Computed values

Q: What does r2SCAN give for natrite (Na₂CO₃) (biaxial ε∥ = +1.5%, (001) plane)?
A: The mean electron mass is 0.61 electron masses.

Q: What does revTPSS give for NbO2 [Fm-3m]?
A: The density of states within about 0.2 eV of the Fermi level is 1.168 states/eV per atom and the mean Fermi velocity is 1.901 10⁵ m/s.

Q: What does r2SCAN give for Sn₃TiS₄Se₄ [Cm] (uniaxial ε_[100] = +3%, ε⊥ = 0)?
A: The mean distance to the nearest neighbour is 2.558 Å, the shortest distance from Ti to its first shell of neighbours is 2.397 Å and the longest distance from Ti to its first shell of neighbours is 2.707 Å.

Task: estimate the PBE result for intermetallic BiPd [Pm3̄m].
Answer: density of states within about 0.2 eV of the Fermi level 0.404 states/eV per atom, mean Fermi velocity 9.932 10⁵ m/s and energy relative to the Cmc21 structure 58.26 meV/atom